When the Mg-W pair (MgHf–WHf) in monoclinic HfO$_{2}$ [P2$_{1}$/c, #14] (charge -2, spin 1, about C1 symmetry, nucleus: O with 2 Hf at 2.04 to 2.09 Å and 1 W at 2.06 Å, 2.06 Å from the atom with the most spin) is calculated with HSE, the net p spin on the atom (in its PAW sphere) is 0.022 electrons.
When the Be-Li pair (BeGa–LiGa) in β-Ga$_{2}$O$_{3}$ (charge -2, spin 1/2, on the Ga site with 4 O at a mean 1.84 Å and the Ga site with 6 O at a mean 2.00 Å, about C1 symmetry, nucleus: Be with 4 O at 1.63 to 1.74 Å, part of the defect, 1.69 Å from the atom with the most spin) is calculated with HSE, the net p spin on the atom (in its PAW sphere) is -0.008 electrons.
We ran HSE on Cd substituting for Ge (CdGe) in tetragonal GeO$_{2}$ (charge -1, spin 1/2, about D2h symmetry, nucleus: O with 2 Ge at 1.83 to 1.85 Å and 1 Cd at 2.07 Å, 2.07 Å from the atom with the most spin, mean of 4 alike) and found that its net p spin on the atom (in its PAW sphere) is 0.159 electrons.